Computed values

At the PBEsol on HSE06 geometries level, a Si dangling bond (backed by three Si) (charge 0; spin moment 1 μB; 0.8 Å into the Si from the interface; nearest its centre are Si at 0.0 Å, Si at 2.3 Å and Si at 2.3 Å) in a stack of SiO2 on (001)-oriented Si (remark: atoms' shifts narrowly missed their lab check; one small model of the interface) shows an initial-state Si 2p binding-energy shift caused by the defect (one atom 0.0 Å from the defect's centre) of 0.20 eV, an initial-state Si 2p binding-energy shift caused by the defect (mean over 2 atoms 2.3 Å from the defect's centre) of 0.03 eV, an initial-state Si 2p binding-energy shift caused by the defect (one atom 2.4 Å from the defect's centre) of 0.06 eV, an initial-state Si 2p binding-energy shift caused by the defect (one atom 3.4 Å from the defect's centre) of 0.05 eV, an initial-state Si 2p binding-energy shift caused by the defect (one atom 3.5 Å from the defect's centre) of 0.03 eV and an initial-state O 1s binding-energy shift caused by the defect (one atom 3.5 Å from the defect's centre) of 0.01 eV.